Calculated properties

* bare tetragonal SrTiO3(001), SrO-ended, ordered monolayer of the amine C6H7N (R-NH2 → RNH2*, R = phenyl), 2.2 molecules per nm², 2 per cell: rev-vdW-DF2 (remark: protons moved, so the layer isn't quite the equation's product) ⟨N_bonds⟩ (molecule–surface) 2.5 per molecule, average N(molecule)–Sr(surface) bond distance 2.76 Å, average C(molecule)–Sr(surface) bond distance 3.17 Å
* amorphous SiO2 with 4.1 F atoms/nm², C atom (bonded to 3 H and C; one of 6 alike) of intact adsorbed Mo(NtBu)2(NMe2)2, coverage 0.69 per nm²: PBEsol ΔSCF on r2SCAN+rVV10 geometries (remark: not checked against measurements; one small patch, and a learned potential made the glass; the surface is metastable, as it has a lower form) core-level C 1s binding-energy shift (relative to C bonded to 3 H and C in gaseous Mo(NtBu)2(NMe2)2) 0.72 eV
* ZrHfO4 (space group Pc, no. 7), Ta-for-Hf substitution, net spin 2 μB at charge -1 and 1 μB at charge -2: r²SCAN (remark: one charge is never the lowest (negative U); the host also self-traps holes; such values missed their lab check) free-to-bound emission linewidth at 0 K (hole capture in charge state -2) 0.44 eV
* extra Rh atom in ordinary-density amorphous SiO2 built by bond switching, charge +2, Fermi level at mid-gap, mean over cells' lowest sites: HSE06 on r2SCAN geometries (remark: not checked against measurements; the glass is a bond-switching model) dissolution energy with respect to a free Rh atom 0.57 eV
* V_In–2H complex near the a-Al2O3/bixbyite In2O3(001) interface, 3.7 Å into the bixbyite In2O3 from interface 1: r²SCAN (remark: one site in one model; this method missed its lab check) O-H bond distance, charge state -1 0.971 Å, harmonic wavenumber of the O-H stretching vibration for charge state -1 3682 cm^-1, anharmonic O–H stretching frequency, charge state -1 3507 cm^-1, harmonic O–D stretching frequency, charge state -1 2681 cm^-1, anharmonic O-deuterium stretching vibrational frequency in the -1 charge state 2587 cm^-1
* gas-phase protolysis RuCp2 + CH3CH2OH → Ru(CH3CH2O)Cp + CpH: r2SCAN-D4//ωB97X-D3(BJ) (remark: the same calculation in ωB97M-V missed its lab check on transition metals' reaction enthalpies) enthalpy change from reactants to products at 298 K 233.0 kJ mol⁻¹
* O vacancy holding one H in amorphous In-Hf oxide (In:Hf = 5:1), mean over sites, Fermi level at the conduction band minimum, against ½O2 and ½H2: HSE06 (relaxed in HSE06) (remark: a learned potential made the glass; not checked against measurements; some of its traps are shallow in r2SCAN, and may ionise in a larger cell) defect formation energy, q = -1 4.36 eV
* Te-site-doped CdTe (F-43m) with 4.5×10²⁰ I atoms per cm³ (3.12% of that sublattice), periodic array of neutral dopants, at the undoped r2SCAN+rVV10 lattice, no spin-orbit coupling: r²SCAN (remark: not checked against measurements) band velocity at the Fermi surface normalized to the undoped band's (corrected for the dopant array's band folding) 0.99, spectral weight retained by the unfolded band at EF 98 %, I band character at EF 1.6 %, projection of the pristine host band onto the atom the dopant replaces, at the Fermi surface 1.7 %
* Si(100)-(2×1), with one Cl on each dimer atom, etch step (*O)2(*SiCl)SiCl + Cl(g) → (*O)(*SiCl)SiCl2 + *O• (Cl• breaking the Si-O back bond, from the Si side; O inserted in two of its back bonds), 1.18 nm² cell: RPBE//r2SCAN+rVV10 (remark: r2SCAN+rVV10 missed its lab check on barriers; a lower path may exist; any barrier to the etchant's arrival is left out; its electronic state is in doubt; other bonds change too; semilocal DFT tends to lower or remove radicals' barriers; the saddle covers only a later part of the step; the saddle covers only part of the step) reverse activation energy 1.11 eV
* a-InGaZnO (In:Ga:Zn = 3:2:1), O atom (neighbours Ga at 1.88 Å (which has 4 O), In at 2.09 Å (6 O), In at 2.28 Å (5 O)), defect-free, quenched sample 5, 1 eV broadening, energy scale calibrated to ZnO's measured peak: r2SCAN with a full core hole (remark: such values missed their lab check; a learned potential made the glass) oxygen K-edge photoabsorption onset (defined by σ reaching 0.25 Mb) 531.62 eV, center of mass of the O K-edge XAS spectrum between 528 and 548 eV 538.06 eV, energy position of peak 1 of 2 in the O K-edge X-ray absorption near-edge structure 533.5 eV, position of the 2nd of 2 oxygen K-edge absorption peaks 536.8 eV
* non-crystalline ZrF4, reaction Zr(OCH3)* + F* + CH3OH(g) → Zr(OCH3)2* + HF(g) at a top Zr atom (originally bonded to 6 F), 1.39 nm² cell: RPBE//r2SCAN+rVV10 (remark: not checked against measurements; one site of one small amorphous model) reaction energy of the ligand's uptake 0.50 eV
* fluorine outdiffusion at the niobium (110) surface, 1.6 F atoms/nm², from its most stable site 2.15 to 4.3 Å deep to that up to 2.15 Å deep: r2SCAN+rVV10 on rescaled rev-vdW-DF2 geometries (remark: not checked against measurements) ZPE-uncorrected overall barrier 0.83 eV